DFT results

1. BaHg2(AsO4)2 (P-1): r2SCAN formation energy -1.44 eV/atom
2. Y2Si5 (Cm): r2SCAN formation energy -0.47 eV/atom